Simulation summary

Within DFT-LDA, CaCdCu4O6 (Pmm2) is found to have a D(E) averaged from about 0.4 eV below to about 0.4 eV above E_F of 0.293 states/eV per atom.
Ni8N (#225) was studied in MACE-MPA-0 (machine-learned potential), where its polycrystalline longitudinal elastic wave velocity v_l equals 6.232 km/s, its S-wave velocity of the polycrystalline material equals 3.131 km/s and its Debye temperature derived from elastic moduli equals 479.5 K.
stannite SnCdCu2Te4 (-1.2% biaxial strain parallel to (110)) was studied in MACE-MPA-0 (machine-learned potential), where its cell volume per atom equals 30.8 A^3/atom.
Within DFT-LDA, NbSe (#187) (remark: doubtful: it includes the strain energy of another functional's geometry) is found to have a ΔH_f of -0.59 eV atom⁻¹.
Within WC, ordered Al0.5Ga0.5 (#63) (with the lattice vectors of AlSb) (remark: doubtful) is found to have a D(E) averaged from about 0.2 eV below to about 0.2 eV above E_F of 0.666 states/eV per atom and a mean magnitude of the group velocity on the Fermi surface of 8.287 10⁵ m/s.
CrCl2 (Cmc21) was studied in B1WC (remark: not the ground state), where its highest spin magnetic moment among all atomic sites equals 3.709 μ_B. As measured, CrCl2 (distorted rutile, Pnnm) has an ordered moment of 3.86 μB (for Cr).
Within r²SCAN, HfSn3SSe7 (#8) (-0.5% axial strain in the [010] direction) is found to have a computed lowest direct bandgap of 0.667 eV.
CoPt2Fe2Mn (#123) was studied in AM05, where its ΔH_f equals -0.13 eV atom⁻¹.
Hg2Pb3S3Te2 (#119) was studied in GGA-PBEsol, where its harmonic mean of the directional hole effective masses equals 0.948 m_0.
ordered Sc2Ta0.5Nb0.5Co3 (#139) was studied in r²SCAN, where its cell volume per atom equals 15.2 A^3/atom.
InGa3As2P2 (Pmm2) was studied in r²SCAN, where its cell volume per atom equals 22.7 A^3/atom.
Ag5FCl4 (#139) was studied in PET-MAD-S 1.6+D3(BJ) (machine-learned potential), where its ΔH_f equals -0.70 eV atom⁻¹.